Computed values

## reaction Ru(dmbd)* → Ru* + dmbd* on Ru(10-11), dmbd: 2,3-dimethylbutadiene
r2SCAN+rVV10//rev-vdW-DF2 results
remark: this method puts whole depositions too far uphill
ΔE_rxn (species adsorbed separately): -0.20 eV

## Si(001)-(2×1):Cl surface with SB steps of the rebonded type, bare only at the reaction site, reaction Br* + H* → HBr(g) (recombinative desorption) at two neighbouring rebonded atoms at a step's foot (Si-Br and Si-H), lateral cell area of 4.73 nm²
HSE06-D3(BJ)//r2SCAN+rVV10 with a ωB97M-V cluster correction results
remark: not checked against measurements
reaction energy to the adsorbed products, before desorption: 2.89 eV

## elementary step CH2NH2* → CHNH2* + H* on β-Mo2N(001) (Mo/N termination)
r2SCAN+rVV10//rev-vdW-DF2 results
remark: not checked against measurements; the program warned about an electronic state
ΔE_rxn (species adsorbed separately): 0.12 eV

## reaction Al(acac)(CH3)2* → Al(acac)(CH3)* + CH3* on Mo(111), acac: acetylacetonate
rev-vdW-DF2 results
remark: this method puts whole depositions too far uphill
ΔE_rxn (species adsorbed separately): -0.73 eV